| Formula | Space group | Method | Result |
|---|---|---|---|
| LiPb₂NbO₅ | I4mm | vdW-DF-cx | volume 15.9 Å³ per atom |
| CaBe₂N₂ | I4/mcm | HSE06, on the structure from r2SCAN, of the electrons alone, at long wavelengths | refractive index in HSE06 2.132; birefringence in HSE06 0.029 |